Computed values

* PbNiO3 [R3c]: r²SCAN+U E_hull 0.0 meV/atom, ρ 8.81 g/cc, formation energy per atom including spin-orbit coupling -1.100 eV atom⁻¹
* CaIrIn [Pnma]: r²SCAN In quadrupolar coupling constant CQ (absolute value) 122 MHz, highest pure quadrupole resonance frequency of indium 19.9 MHz
* ordered Cs0.4Rb0.6Cl [C2/m]: r²SCAN+rVV10 electron band mass 0.47 mₑ
* tin sesquiselenide [Pnma]: HSE06 theoretical smallest direct gap 0.85 eV, theoretical SOC-corrected band gap 0.64 eV, theoretical direct gap Eg,dir with spin-orbit coupling included 0.84 eV
* Ta4Ir2N [Fd-3m]: r²SCAN Re εr at 633 nm wavelength -4.5, imaginary part of the relative permittivity at 633 nm 20
* Y3ScP4 [P2/c]: r²SCAN Y 4d PDOS at EF (states/eV/Y atom) 0.083, Sc 3d PDOS at EF (states/eV/Sc atom) 0.078, P 3p PDOS at EF (states/eV/P atom) 0.073
* GeVTe6 [C2/m]: r²SCAN+rVV10 number of electrons in occupied 4s states per Ge atom 1.7, centroid of the occupied Ge 4s PDOS (E_VBM = 0) -8.36 eV, number of electrons in occupied 4p states per Ge atom 2.4, number of electrons in occupied 3d states per V atom 3.9, centroid of the occupied V 3d PDOS (E_VBM = 0) -1.74 eV, number of electrons in occupied 5s states per Te atom 1.9
* Ru2TaSn [I4/mmm]: r²SCAN shear modulus μ 71.3 GPa, tensile modulus 194 GPa, Poisson coefficient 0.36, ρ 13 g/cc, bulk modulus B 236 GPa, A^U 2.7
* Fr2AgCl4 [P4/mmm]: r²SCAN+rVV10 theoretical smallest direct gap 0.76 eV, theoretical SOC-corrected band gap 0.74 eV
* CrTa2SeS5 [Cm]: HSE06 theoretical energy gap for one spin direction 1.82 eV
* Li2ZnSn2 [I41/amd]: r²SCAN quadrupole asymmetry parameter for tin 0.92
* V5Si3N [P6_3/mcm]: r²SCAN R at λ = 450 nm 47 %, R at λ = 550 nm 49 %, R at λ = 633 nm 51 %, R at λ = 650 nm 52 %